Calculated properties

With HSE, we obtain for the neutral point defect Co_Al in AlCoTa₄ [No. 124] (24-atom host supercell, chemical potentials taken from the elemental phases) (remark: doubtful: it includes the strain energy of another functional's geometry) a ΔEf of 1.18 eV. With GGA-PBEsol, we obtain for the neutral point defect Krᵢ in Al₃Ir₂ [No. 164] (45-atom supercell, Al-rich conditions) a ΔEf of 3.89 eV. Calculations on a neutral Hg vacancy (site 1 of 3) in Cd2Hg3STe4 [Cm] (30-atom cell, from the pure elements) with mBEEF yield a ΔEf of 1.67 eV. With SevenNet-l3i5 (machine-learned potential), we obtain for a neutral Se-on-Sn antisite in Sn2PtSe6 [P-31m] (27-atom cell, from the pure elements) (remark: doubtful: it includes the strain energy of another functional's geometry) a ΔEf of 1.42 eV. Calculations on the neutral point defect As_P in ordered HfSb₀.₅As₀.₂₅P₀.₂₅ [No. 164] (32-atom host supercell, chemical potentials taken from the elemental phases) with HSE (remark: doubtful: it includes the strain energy of another functional's geometry) yield a ΔEf of 0.66 eV. Calculations on the neutral point defect S_Sb in Bi₂Sb₂S₃ [No. 166] (28-atom host supercell, chemical potentials taken from the elemental phases) with HSE06+D3(BJ) (remark: doubtful: it includes the strain energy of another functional's geometry) yield a ΔEf of 0.21 eV. Calculations on the neutral point defect Nb_Ta (8-fold site) in ordered Ta₁.₅Nb₀.₅Mo [No. 123] (24-atom host supercell, chemical potentials taken from the elemental phases) with HSE (remark: doubtful: it includes the strain energy of another functional's geometry) yield a ΔEf of 0.15 eV. With r²SCAN, we obtain for the neutral point defect V_Nb (14-fold site) in ZnRu₅Nb₄ [No. 123] (40-atom host supercell, chemical potentials taken from the elemental phases) (remark: doubtful) a ΔEf of 2.16 eV. With PET-MAD-S 1.6 (machine-learned potential), we obtain for the neutral point defect V_Al (site 6 of 6) in Al₆N₃P₂As [No. 6] (24-atom host supercell, chemical potentials taken from the elemental phases) a ΔEf of 2.85 eV. Calculations on the neutral point defect N_Al in AlHf₂N MAX phase (32-atom host supercell, chemical potentials taken from the elemental phases) with HSE (remark: doubtful: it includes the strain energy of another functional's geometry) yield a ΔEf of 1.67 eV. With r²SCAN, we obtain for the neutral point defect Inᵢ in ordered MgIn₄.₅Ga₀.₅ [No. 123] (24-atom host supercell, chemical potentials taken from the elemental phases) a ΔEf of 0.06 eV. Calculations on the neutral point defect V_Al (next to 6 Al, 2 Co, 2 Ir and 4 Ni) in Al₃NiCoIr [No. 38] (24-atom host supercell, chemical potentials taken from the elemental phases) with r²SCAN+rVV10 (remark: doubtful: it includes the strain energy of another functional's geometry) yield a ΔEf of 3.14 eV. Calculations on the neutral point defect V_Mg (next to 10 Mg and 2 Zn) in GaZnMg₁₄ [No. 187] (48-atom host supercell, chemical potentials taken from the elemental phases) with HSE (remark: doubtful: it includes the strain energy of another functional's geometry) yield a ΔEf of 0.58 eV. Calculations on a neutral Mg vacancy in MgMoO4 [Cmcm] (36-atom cell, from the pure elements) with HSE yield a ΔEf of 10.49 eV. Calculations on a neutral Cu vacancy (site 1 of 3) in TiCu3O4 [P2/m] (32-atom cell, from the pure elements) with r²SCAN+D3(BJ) (remark: doubtful: it includes the strain energy of another functional's geometry) yield a ΔEf of 1.44 eV. Calculations on the neutral point defect V_Te (site 7 of 9) in In₂BiSb₃Te₉ [No. 1] (30-atom host supercell, chemical potentials taken from the elemental phases) with HSE06+D3(BJ) (remark: doubtful: it includes the strain energy of another functional's geometry) yield a ΔEf of 1.93 eV. Calculations on a neutral Pd vacancy (6-fold site) in Sr3Pd8Au [C2/m] (36-atom cell, from the pure elements) with r²SCAN yield a ΔEf of 0.82 eV. With PET-OMat-S (machine-learned potential), we obtain for the neutral point defect V_Sc (site 1 of 2) in ordered YSc₁.₅In₁.₅N₄ [No. 35] (32-atom host supercell, chemical potentials taken from the elemental phases) a ΔEf of 8.02 eV. Calculations on the neutral point defect V_Si (site 1 of 10) in SnSi₅ [No. 1] (36-atom supercell, Sn-rich conditions) with HSE (remark: doubtful: it includes the strain energy of another functional's geometry) yield a ΔEf of 2.98 eV. With GGA-PBEsol, we obtain for the neutral point defect Mo_Cu in MoCu₆O₈ [No. 200] (30-atom host supercell, chemical potentials taken from the elemental phases) (remark: doubtful) a ΔEf of -0.84 eV. Calculations on the neutral point defect In_Hf (14-fold site) in In₂PtHf₆ [No. 189] (27-atom host supercell, chemical potentials taken from the elemental phases) with HSE (remark: doubtful: it includes the strain energy of another functional's geometry) yield a ΔEf of 0.19 eV. Calculations on the neutral point defect Oᵢ in NiNb₄P [No. 124] (24-atom host supercell, chemical potentials taken from the elemental phases) with r²SCAN+rVV10 yield a ΔEf of -2.30 eV. Calculations on a neutral H vacancy in BaHBr2 [P2/m] (32-atom cell, from the pure elements) with TPSS (remark: doubtful: it includes the strain energy of another functional's geometry) yield a ΔEf of 2.13 eV. With HSE, we obtain for the neutral point defect V_O (next to 1 Al, 1 Ga and 2 Mg) in ordered MgGa₁.₅Al₀.₅O₄ [No. 12] (28-atom host supercell, chemical potentials taken from the elemental phases) (remark: doubtful: it includes the strain energy of another functional's geometry) a ΔEf of 5.35 eV. With OFR2, we obtain for the neutral point defect V_Nb in NbZrHf₂N₄ [No. 123] (32-atom host supercell, chemical potentials taken from the elemental phases) (remark: doubtful: it includes the strain energy of another functional's geometry) a ΔEf of 0.59 eV. With HSE, we obtain for the neutral point defect Irᵢ in IrSr₅Ba₄ [No. 139] (30-atom host supercell, chemical potentials taken from the elemental phases) (remark: doubtful: it includes the strain energy of another functional's geometry) a ΔEf of -0.22 eV. Calculations on the neutral point defect V_Mg in ZnPd₂LaMg [No. 119] (25-atom host supercell, chemical potentials taken from the elemental phases) with r²SCAN yield a ΔEf of 1.49 eV. With r²SCAN, we obtain for the neutral point defect V_In in InZnTi₄N₂ [No. 187] (32-atom host supercell, chemical potentials taken from the elemental phases) a ΔEf of 2.18 eV. With HSE, we obtain for the neutral point defect V_Ge in TiLaGe₃ [No. 194] (30-atom host supercell, chemical potentials taken from the elemental phases) (remark: doubtful: it includes the strain energy of another functional's geometry) a ΔEf of 2.12 eV. With HSE, we obtain for the neutral point defect Vac_V (site 1 of 2) in GaV₃N [No. 63] (30-atom host supercell, chemical potentials taken from the elemental phases) (remark: doubtful: it includes the strain energy of another functional's geometry) a ΔEf of 2.28 eV. With r²SCAN, we obtain for the neutral point defect V_Cu (next to 8 Pd and 4 Sn) in cabriite (SnCuPd₂) (32-atom host supercell, chemical potentials taken from the elemental phases) a ΔEf of 0.33 eV. Calculations on the neutral point defect V_Cu in BiCuBa₂O₆ [No. 139] (40-atom host supercell, chemical potentials taken from the elemental phases) with rMS-RPBEl (remark: doubtful: it includes the strain energy of another functional's geometry) yield a ΔEf of 3.96 eV.